| Formula | Case | Theory | Remark | Enthalpy at 298 K with respect to the infinitely separated reactants [kJ/mol] |
|---|---|---|---|---|
| an intermediate of the gas-phase ligand exchange Cu(iPr-amd) + SiH3N(CH3)2 → Cu(N(CH3)2) + SiH3N(C(CH3)(NCH(CH3)2))(CH(CH3)2) | singlet, with both the old and the new bonds; iPr-amd: N,N'-diisopropylacetamidinate | ωB97M-V//ωB97X-D3(BJ) | not checked against measurements | -94.0 |
| reactant complex of the gas-phase ligand exchange MoO2Br2 + Al(N(CH3)2)3 → MoO2(N(CH3)2)Br + Al(N(CH3)2)2Br | singlet state | PW6B95-D3(BJ)//ωB97X-D3(BJ) | not checked against measurements | -130.7 |
| reactant complex of the gas-phase ligand exchange MoO2I2 + SiH3N(CH3)2 → MoO2(N(CH3)2)I + SiH3I | singlet state | r2SCAN-D4//ωB97X-D3(BJ) | not checked against measurements | -37.0 |
| the reactant complex of the gas-phase abstraction WOCl4 + SiCl3 → WOCl3 + SiCl4 | doublet | r2SCAN-D4//ωB97X-D3(BJ) | not checked against measurements; strong spin-orbit coupling is left out | -24.3 |
| an intermediate of the gas-phase ligand exchange NbF5 + AlI3 → NbF4I + AlFI2 | singlet, with both the old and the new bonds | PW6B95-D3(BJ)//ωB97X-D3(BJ) | not checked against measurements | -103.2 |
| prereaction complex for the ligand exchange GaF3(g) + SiH3N(CH3)2(g) → Ga(N(CH3)2)F2(g) + SiH3F(g) | singlet state | r2SCAN-D4//ωB97X-D3(BJ) | not checked against measurements | -161.4 |
| the reactant complex of the gas-phase reaction Si(CH3)3(OCH3) + Si(NH2)(OSiH3)3 → Si(CH3)3(NHSi(OSiH3)3) + CH3OH | singlet; second reactant: a molecular model of an amino group on oxide; surface modeled: silicon oxynitride | r2SCAN-D4//ωB97X-D3(BJ) | not checked against measurements | -29.3 |
| pre-reaction complex for the gas-phase abstraction reaction MoCl5 + SiCl3 → MoCl4 + SiCl4 | triplet spin state | ωB97M-V//ωB97X-D3(BJ) | not checked against measurements | -13.3 |